{"formula": "a-InGaZnO4 at a low density of 5.24 g/cm³", "case": "In atom (neighbours O at 2.05, 2.08, 2.08 and 2.21 Å; nearest metal Ga at 3.08 Å; 2.44 Å from the defect) at an O vacancy (charge +1; the missing O was bonded to 2 In and 1 Ga; nearest metals Ga at 1.8 Å, In at 2.3 Å, In at 2.4 Å, Ga at 3.2 Å and In at 3.4 Å)", "xc": "r2SCAN", "remark": "a learned potential made the glass; this form is never the stable one in HSE06", "net s spin on the atom (in its PAW sphere) [electrons]": 0.005, "net p spin on the atom (in its PAW sphere) [electrons]": 0.002, "net d spin on the atom (in its PAW sphere) [electrons]": 0.003}